DFT results

2H-MoTe2 (P63/mmc) with a substitutional C_Te density of 5.4×10²⁰ cm⁻³ (2.08% of the Te sublattice) (layered bulk, periodic dopants (q = 0), undoped r2SCAN+rVV10 cell, w/o SOC) was studied in TASK on r2SCAN+rVV10 geometries (remark: not checked against measurements), where its band velocity relative to the undoped band's, corrected for the dopant array's band folding, valence band, at the level one hole per dopant would reach equals 0.33, its retained unfolding weight (valence band, at the level for 1 hole per dopant) equals 55 %, its C share of the valence band at the Fermi level for one hole per dopant equals 1.1 % and its pristine-crystal projected weight of the VB on the substituted atom at the level one hole per dopant would reach equals 0.6 %.
Vanadium (V, which isn't a vacancy) on Ti's site in tetragonal SrTiO3 (space group I4/mcm) (charge -1, spin 1, about C1 symmetry, nucleus: Ti with 6 O at 1.84 to 2.04 Å, 3.85 Å from the atom with the most spin) was studied in PBEsol on HSE06 geometries (remark: some of the distortion may be the host's own), where its Voronoi spin population of the atom equals 0.071 electrons.
Hf on Ce's site in ceria (CeO2) (space group Fm-3m) was studied in DD-RSH-CAM, where its zero-phonon line (ZPL) for electron capture at q = +3 equals 3.76 eV, its reorganization energy for electron capture by the q = +3 defect equals 1.29 eV, its average vibrational quantum for electron capture by a centre of charge +3 equals 98 meV, its lower-bound estimate of the Huang–Rhys parameter S for electron trapping in charge state +3 equals 13.2, its classical electron capture barrier ΔE_b (initial charge +3) equals 1.18 eV and its emission maximum assuming radiative electron capture by a center of charge +3 equals 2.47 eV.
hydrogen interstitial defect in amorphous In-W-Zn oxide of metal composition In:W:Zn = 3:1:2 (averaged across sites) was studied in HSE (remark: a learned potential made the glass; not checked against measurements), where its relative energy of OH beside two trapped electrons with respect to the hydride (q = -1) equals -0.64 eV.
The point defect C_O in tetragonal rutile SnO2 (orientation-averaged, 1E20 defects/cm3, defect charge -1 e, 1 unpaired e⁻, free-carrier scattering not included) was studied in r2SCAN + T-matrix and Boltzmann transport (remark: this method missed its lab check on dopants that give free carriers; leaves out scattering by the defect's spin or reorientation), where its lattice thermal conductivity κ_L at 300 K in the mass-only approximation for defect scattering equals 47.0 W/m·K.
the gas-phase dissociative ionization e⁻ + NbCl4(OSiMe3) → NbCl4 + OSiMe3⁺ (rearranged) + 2 e⁻ was studied in PBE0-D3(BJ)//ωB97X-D3(BJ) (remark: not checked against measurements), where its reaction threshold energy from thermochemistry at 0 K equals 10.01 eV.
Within r2SCAN on HSE06 geometries, the point defect Ag_i in 4H-SiC (space group No. 186) (4H polytype, charge 0, spin 1/2, about Cs symmetry, nucleus: C with 3 Si at 1.77 to 1.85 Å and 1 Ag at 2.00 Å, 3.34 Å from the atom with the most spin) (remark: this charge is never the stable one) is found to have a Voronoi spin population of the atom of 0.056 electrons.
Within transition-state theory on RPBE//r2SCAN+rVV10, the reaction N-H* + WF6 → N-WF5* + HF (first ligand exchange) on TiN(111), with a full layer of NH in the places of the next N (cell cross-section 0.93 nm² parallel to the surface) (remark: r2SCAN+rVV10 missed its lab check on barriers; a higher saddle may lie on the way; a lower path may exist) is found to have a log10(k/s⁻¹) from the adsorbed state at 400 °C of -6.2.